First-principles data

half-Heusler ZrNiSn [F-43m]; MS2; bulk modulus: 134 GPa
PtSn2 on InGaAs2(001); r2SCAN; interfacial energy: 0.91 J/m2
PbAu2Cl8 [No. 97], 197Au Mössbauer resonance; r2SCAN+rVV10; gold quadrupole splitting Δ: 0.13 mm/s; Vzz(Au): 1.10 ×10²¹ V/m²; EFG asymmetry parameter η at the Au site: 0.88
Mn2TiSe4 [No. 8]; r2SCAN; r.m.s. amplitude of vibration of selenium parallel to the a axis at 298 K: 0.096 Å; rms displacement of Se along the b axis at 298 K: 0.091 Å; u_rms of Se along c at 298 K: 0.092 Å